DFT results

Formula, Symmetry, Case, Theory, Remark, Result
211 MAX phase vanadium aluminium carbide, -, -, LAK, -, N(E) within ~0.2 eV of EF 0.526 states/eV per atom
CaLaRu₄Ge₄, P4/mmm, -, TASK, -, N(E) within ~0.2 eV of EF 0.436 states/eV per atom
Sc3As2Se, P-3m1, "+1.5% uniaxial strain along [11-20], other dimensions held", r²SCAN, -, N(E) within ~0.2 eV of EF 0.289 states/eV per atom; elastic strain energy 2.197 meV per atom; longitudinal stress in uniaxial tension (+) or compression (−) 2.403 GPa
InSb, P63/mmc, -, SCAN+rVV10, -, N(E) within ~0.2 eV of EF 0.480 states/eV per atom; average electron speed at the Fermi level 8.536 10⁵ m/s
ruthenium oxide, P4₂/mnm, -, WC, -, N(E) within ~0.2 eV of EF 0.587 states/eV per atom
Mn₃Pt₅, P4/mmm, -, PBEsol+SOC, not the ground state, N(E) within ~0.2 eV of EF 0.840 states/eV per atom; max. atomic spin moment ms 3.660 μB; highest atom-resolved orbital moment mL in absolute value 0.049 μB
Ru₃Ni₂, R3̄m, -, r²SCAN, -, N(E) within ~0.2 eV of EF 1.118 states/eV per atom; spin polarization around the Fermi energy -28.78 %; max. atomic spin moment ms 0.716 μB
La₃AuN₃, P4/mmm, -, vdW-DF2, -, N(E) within ~0.2 eV of EF 0.313 states/eV per atom; Voigt–Reuss–Hill shear modulus 54.98 GPa; modulus of elasticity (Hill average) 140.3 GPa; c11 172.1 GPa; c12 60.17 GPa; c13 65.04 GPa
Au3Cd4, I4/mmm, -, r2SCAN+D3(BJ)-ATM+SOC, -, N(E) within ~0.2 eV of EF 0.307 states/eV per atom
Pd2AuAgSn4, P-3m1, -, OFR2, -, N(E) within ~0.2 eV of EF 0.372 states/eV per atom
Cr₄NiGaC₂, P6̄m2, -, LDA, -, N(E) within ~0.2 eV of EF 0.993 states/eV per atom
WOs₂Ga, P4/mmm, -, vdW-DF3-opt1, -, N(E) within ~0.2 eV of EF 0.522 states/eV per atom; average electron speed at the Fermi level 5.830 10⁵ m/s
Ag7In2, P-3m1, -, r²SCAN, -, N(E) within ~0.2 eV of EF 0.271 states/eV per atom
Ta₂Ir, I4/mmm, uniaxial strain ∥ [001]: +2%, GGA-PBEsol, -, N(E) within ~0.2 eV of EF 0.887 states/eV per atom; average electron speed at the Fermi level 4.156 10⁵ m/s; elastic strain energy 5.131 meV per atom; longitudinal stress in uniaxial tension (+) or compression (−) 5.346 GPa
NiAgF₄, C2/m, constrained to the PdAgF₄ lattice, SCAN+rVV10, "doubtful: the cells may be in different spin or electronic states, so their differences needn't come from the stated change", N(E) within ~0.2 eV of EF 0.315 states/eV per atom
CrRu₂, C2/m, -, rMGGAC, -, N(E) within ~0.2 eV of EF 0.994 states/eV per atom